First-principles data

Sr2LaInSe4 (space group P2/m, no. 10) | HSE06 hybrid DFT | theoretical smallest direct gap: 1.15 eV | theoretical SOC-corrected band gap: 0.45 eV
Ta6RhSb (space group Pm-3, no. 200) | r2SCAN meta-GGA | reflectivity (450 nm): 56 % | reflectivity (550 nm): 64 % | reflectivity (633 nm): 67 % | reflectivity (650 nm): 67 %
RbCeO(AsO4) (space group C2/c, no. 15) | r2SCAN meta-GGA | electron DOS effective mass: 50 m0 | effective conduction band density of states (300 K): 8.8e+21 cm^-3 | energy offset of the second conduction band from the first: 0.00 eV | hole effective mass m_h*: 2.0 m0 | effective hole mass for density of states calculations: 8.7 m0 | hole effective density of states (Nv) at 300 K: 6.5e+20 cm^-3
TlAgMgSe2 (space group Cmme, no. 67) | r2SCAN+rVV10 | electron effective mass along c: 0.29 m0 | effective mass of electrons along the crystallographic b axis: 0.30 m0 | electron mass parallel to the a-axis: 0.31 m0
TaPt2Se3 (space group P21/m, no. 11) | r2SCAN+rVV10 | unscreened Drude plasma energy: 2.44 eV | lowest unscreened intraband plasma energy over electric-field directions: 1.11 eV | lowest plasmon frequency: 19.40 eV | solar absorptance of an opaque sample: 59 % | visible light transmittance of a 10 nm film: 35 % | width of the photon-energy range with hyperbolic dispersion: 0.08 eV
Sr4Fe3MoO12 (space group P4/mmm) | r2SCAN+U | average QTAIM charge of Sr: 1.64 e | average QTAIM charge of Fe: 1.94 e | average QTAIM charge of Mo: 2.92 e | average QTAIM charge of O: -1.28 e
K2NaUCl6 (space group P21/c) | r2SCAN+U | energy separation to the next valence band of the same spin: 0.00 eV
Rb3Pb2NiF9 (space group P-3m1, no. 164) | r2SCAN+U | electron band mass: 1.70 m0
C12H22N4 (space group P-1, no. 2) | HSE06 hybrid DFT | theoretical electronic band gap: 4.15 eV
C12H10CdN2O4 (space group I4122, no. 98) | r2SCAN+rVV10 | mass density: 2.01 g/cm³
Ba4MnRuO8 (space group Cmmm, no. 65) | r2SCAN+U | average Bader volume of Ba: 23.1 Å³ | average Bader volume of Mn: 7.8 Å³ | average Bader volume of Ru: 9.7 Å³ | average Bader volume of O: 13.3 Å³
Li6I5Br (space group C2/m, no. 12) | r2SCAN+rVV10 | electron DOS effective mass: 0.38 m0 | effective conduction band density of states (300 K): 5.9e+18 cm^-3 | energy offset of the second conduction band from the first: 0.49 eV | hole effective mass m_h*: 1.2 m0 | effective hole mass for density of states calculations: 3.0 m0 | hole effective density of states (Nv) at 300 K: 1.3e+20 cm^-3
CrFe2Rh (space group Pmm2) | r2SCAN meta-GGA | magnetic moment at the Cr site: -2.78 Bohr magnetons | magnetic moment at the Rh site: 0.39 Bohr magnetons
TaPt2Cu (space group Pmmn, no. 59) | r2SCAN meta-GGA | real part of the dielectric function at 633 nm: 9.3 | imaginary part of the dielectric constant at a wavelength of 633 nm: 25
Ni15ZnSn4 (space group P4/mmm, no. 123) | r2SCAN meta-GGA | plasma frequency: 2.41 eV | root mean square (RMS) electron velocity on the Fermi surface: 2.06 ×10⁵ m/s | ρλ: 21.7 ×10⁻¹⁶ Ω m² | minimum unscreened plasma frequency: 1.91 eV | plasma frequency along the direction where it is highest: 2.62 eV | resistivity–mean free path product along the best axis: 18.1 ×10⁻¹⁶ Ω m²
Rb3Mg2PuCl9 (space group P-3m1) | r2SCAN+U | atomic volume: 28.3 A^3/atom
La3Ni4P4 (space group Immm, no. 71) | r2SCAN meta-GGA | worst-axis ρ_0λ: 92.8 ×10⁻¹⁶ Ω m²
Sr2YbCu2O4Cl2 (space group I4/mmm, no. 139) | r2SCAN+U | D(E_F) with spin-orbit interaction: 0.52 per eV per atom
Ba2Pd6SnSi (space group C2/m, no. 12) | r2SCAN meta-GGA | theoretical SOC-corrected band gap: 0.00 eV
Ag3CrO6 (space group Cmc21, no. 36) | r2SCAN meta-GGA | minimum chromium–oxygen bond distance d_min: 1.64 Å | minimum silver–oxygen bond distance d_min: 2.01 Å
gallium niobate (space group C2/m, no. 12) | r2SCAN shifted to the HSE06 gap | refractive index at 589 nm in a direction 18° from the a axis: 2.02 | index of refraction for b-polarized light (589 nm): 2.05 | 589 nm refractive index for polarization 35° off the c-axis: 2.10
BaCr2As2 (space group I4/mmm) | r2SCAN meta-GGA | plasma frequency: 3.07 eV | root mean square (RMS) electron velocity on the Fermi surface: 3.81 ×10⁵ m/s | ρλ: 20.5 ×10⁻¹⁶ Ω m² | minimum unscreened plasma frequency: 1.92 eV | plasma frequency along the direction where it is highest: 3.50 eV | resistivity–mean free path product along the best axis: 15.4 ×10⁻¹⁶ Ω m²
Nb2V2C3 (space group C2/m, no. 12) | r2SCAN meta-GGA | abs(C_Q) for V: 8.30 MHz | highest-frequency V NQR line: 1.76 MHz
MgZnMnF6 (space group P-31c, no. 163) | r2SCAN+U | minimum magnesium–fluorine bond distance d_min: 1.98 Å | minimum zinc–fluorine bond distance d_min: 2.03 Å | minimum manganese–fluorine bond distance d_min: 2.15 Å
K2Np2O7 (space group Imma, no. 74) | r2SCAN+U | O 2p electron count per atom (filled states): 4.5 | centre of gravity of the occupied O 2p states with respect to the top of the valence band: -2.12 eV
RbNpI4 (space group P-1) | r2SCAN+rVV10 | magnetic moment at the Np site: 3.83 Bohr magnetons
La8As4Se3S (space group R-3m) | r2SCAN+rVV10 | electric field gradient V_zz at Se: -1.43 ×10²¹ V/m² | (V_xx − V_yy)/V_zz at the Se site: 0.27 | electric field gradient V_zz at S: -0.52 ×10²¹ V/m² | (V_xx − V_yy)/V_zz at the S site: 0.00 | abs(C_Q) for S: 0.874 MHz | highest-frequency S NQR line: 0.437 MHz
Mg9Ag11In4 (space group Cmmm, no. 65) | r2SCAN meta-GGA | plasma frequency: 4.96 eV | root mean square (RMS) electron velocity on the Fermi surface: 8.26 ×10⁵ m/s | ρλ: 17.7 ×10⁻¹⁶ Ω m² | minimum unscreened plasma frequency: 4.56 eV | plasma frequency along the direction where it is highest: 5.41 eV | resistivity–mean free path product along the best axis: 14.9 ×10⁻¹⁶ Ω m²
SrGa4Sn2 (space group C2/c, no. 15) | r2SCAN meta-GGA | absorptive part of the interband relative permittivity at 0.5 eV: 79 | absorptive part of the interband relative permittivity at 0.75 eV: 80 | absorptive part of the interband relative permittivity at 1 eV: 50 | absorptive part of the interband relative permittivity at 1.25 eV: 40 | absorptive part of the interband relative permittivity at 1.5 eV: 41 | absorptive part of the interband relative permittivity at 2 eV: 33
Ca2MgAsN (space group P4/mmm, no. 123) | r2SCAN meta-GGA | electric field gradient V_zz at Ca: -8.25 ×10²¹ V/m² | (V_xx − V_yy)/V_zz at the Ca site: 0.13 | abs(C_Q) for Ca: 8.14 MHz | highest-frequency Ca NQR line: 1.74 MHz | electric field gradient V_zz at Mg: -5.89 ×10²¹ V/m² | (V_xx − V_yy)/V_zz at the Mg site: 0.00
Y2NICl2 (space group C2/m) | r2SCAN+rVV10 | Cl 3p electron count per atom (filled states): 5.4 | centre of gravity of the occupied Cl 3p states with respect to the top of the valence band: -3.28 eV
YAgAl2 (space group R-3m, no. 166) | r2SCAN meta-GGA | reflectivity (450 nm): 55 % | reflectivity (550 nm): 53 % | reflectivity (633 nm): 52 % | reflectivity (650 nm): 52 %